gas-phase protolysis Rh(EtCp)(cod) + N2H4 → Rh(NH2NH)(cod) + EtCpH, EtCpH: 1-ethylcyclopentadiene, cod: 1,5-cyclooctadiene by PBE0-D3(BJ)//ωB97X-D3(BJ) (remark: the same calculation in ωB97M-V missed its lab check on activation energies; the saddle lies below the separated products) -> enthalpy of the singlet transition state relative to the separated reactants at 298 K 114.4 kJ/mol
gas-phase abstraction Rh(MeCp)(chd) + NH2 → Rh(cyclo[C(CH2)CHCHCHCH])(chd) + NH3, chd: 1,3-cyclohexadiene by ωB97M-V//ωB97X-D3(BJ) (remark: this method missed its lab check on activation energies) -> enthalpy barrier at 298 K with respect to the free reactants on the doublet potential energy surface 24.4 kJ/mol
gas-phase oxidative addition Mo(EtCp)2 + H2O → MoH(EtCp)2(OH) by PBE0-D3(BJ)//ωB97X-D3(BJ) (remark: the same calculation in ωB97M-V missed its lab check on activation energies) -> enthalpy of the singlet transition state relative to the separated reactants at 298 K 51.9 kJ/mol
the gas-phase reaction Ru(cymene) + C6H5OH → RuH(OC6H5)(cymene), second reactant: a molecular model of a phenolic hydroxyl; surface modeled: an oxidised carbon mask, or a resist; cymene: p-cymene by ωB97M-V//ωB97X-D3(BJ) (ωB97X-V for some structures) (remark: not checked against measurements; another of the model's groups binds in the highest saddle, which may lie too low) -> enthalpic barrier at 298 K from infinitely separated reactants along the triplet reaction path 5.9 kJ/mol
gas-phase protonolysis Ti(CH3CH(CH3)O)4 + HI → Ti(CH3CH(CH3)O)3I + CH3CH(CH3)OH by r2SCAN-D4//ωB97X-D3(BJ) (remark: the same calculation in ωB97M-V missed its lab check on activation energies; the saddle lies below the separated products) -> enthalpy of the singlet transition state relative to the separated reactants at 298 K -37.1 kJ/mol
gas-phase formation of Ni(CH2CHCH2)I and CH3CHCH2 from Ni(CH2CHCH2)2 and HI by protonolysis by r2SCAN-D4//ωB97X-D3(BJ) (remark: the same calculation in ωB97M-V missed its lab check on activation energies) -> enthalpy of the singlet transition state relative to the separated reactants at 298 K -19.3 kJ/mol
gas-phase reaction CF2C(OH)CHC(CF3)OH → CF2CCHC(CF3)O + H2O by PBE0-D3(BJ) (remark: the same calculation in ωB97M-V missed its lab check on main-group barriers) -> ΔH‡_298 (single step) 185.2 kJ/mol, transition-state entropy relative to reactants at 298 K and 1 bar, one step 5 J/(mol K)
gas-phase formation of SiCl(NH2)3 and HCl from SiCl2(NH2)2 and NH3 by protonolysis by PW6B95-D3(BJ)//ωB97X-D3(BJ) (remark: the same calculation in ωB97M-V missed its lab check on activation energies; the saddle lies below the separated products) -> enthalpy of the singlet transition state relative to the separated reactants at 298 K 9.4 kJ/mol
gas-phase formation of PtI2(CO)2 and CH4 from Pt(CH3)I(CO)2 and HI by protonolysis by PBE0-D3(BJ)//ωB97X-D3(BJ) (remark: the same calculation in ωB97M-V missed its lab check on activation energies) -> enthalpy of the singlet transition state relative to the separated reactants at 298 K 74.7 kJ/mol
the gas-phase protolysis HfI4 + HBr → HfBrI3 + HI by CCSD(T)//ωB97X-D3(BJ) (remark: the same calculation in ωB97M-V missed its lab check on activation energies; its basis overbinds saddles with such heavy atoms, so the barrier is probably too low) -> enthalpy of the singlet transition state relative to the separated reactants at 298 K 22.6 kJ/mol
bimolecular gas-phase insertion step SiF2 + SiH2I2 → SiH2ISiF2I by r2SCAN-D4//ωB97X-D3(BJ) (remark: the same calculation in ωB97M-V missed its lab check on activation energies) -> enthalpy of the singlet transition state relative to the separated reactants at 298 K 25.2 kJ/mol
oxidative addition reaction IrH(CO)3 + CH3OH → IrH2(CH3O)(CO)3 in the gas phase by PW6B95-D3(BJ)//ωB97X-D3(BJ) (remark: the same calculation in ωB97M-V missed its lab check on activation energies) -> enthalpy of the singlet transition state relative to the separated reactants at 298 K 137.1 kJ/mol
gas-phase abstraction Ir(EtCp)(CO)2 + H → Ir(cyclo[C(CHCH3)CHCHCHCH])(CO)2 + H2 by PBE0-D3(BJ)//ωB97X-D3(BJ) (remark: the same calculation in ωB97M-V missed its lab check on activation energies) -> enthalpy barrier at 298 K with respect to the free reactants on the doublet potential energy surface 9.4 kJ/mol
gas-phase reaction CH2CCHNH2 → CHCCHNH + H2 by CCSD(T)//PBE0-D3(BJ) (remark: the same calculation in ωB97M-V missed its lab check on main-group barriers) -> ΔH‡_298 (single step) 291.4 kJ/mol
gas-phase formation of Ta(CH3)3BrCl and HCl from Ta(CH3)3Cl2 and HBr by protonolysis by CCSD(T)//ωB97X-D3(BJ) (remark: the same calculation in ωB97M-V missed its lab check on activation energies; its basis overbinds saddles with such heavy atoms, so the barrier is probably too low) -> enthalpy of the singlet transition state relative to the separated reactants at 298 K 46.3 kJ/mol
gas-phase abstraction Ir(cod)Cp + OH → Ir(cyclo[CH2CH2CHCHCH2CHCHCH])Cp + H2O, cod: 1,5-cyclooctadiene by PBE0-D3(BJ)//ωB97X-D3(BJ) (remark: the same calculation in ωB97M-V missed its lab check on activation energies) -> enthalpy barrier at 298 K with respect to the free reactants on the doublet potential energy surface -32.9 kJ/mol